DFT results

Within r2SCAN, In2Ir2Sr in #139 is found to have a bulk modulus K of 108 GPa.
Within HSE06, AgAu3Cu2 in #123 is found to have a bulk modulus K of 131 GPa.
AsCsMg2NaP in #44 was studied in PET-MAD-S 1.6 (machine-learned potential), where its bulk modulus K equals 24 GPa.
Bi4Ge2HgZn in #82 was studied in SevenNet-l3i5 (machine-learned potential), where its bulk modulus K equals 35 GPa.
Within PBEsol, CHfN3Zr3 in #221 is found to have a bulk modulus K of 266 GPa.
B4InTi3 in #47 was studied in MACE-MPA-0 (machine-learned potential), where its bulk modulus K equals 186 GPa.
Within PBEsol, HfSn2GeO8 in Imm2 is found to have a bulk modulus K of 205 GPa.
Within PBEsol, Ga3Ni2Pt in #123 is found to have a bulk modulus K of 177 GPa.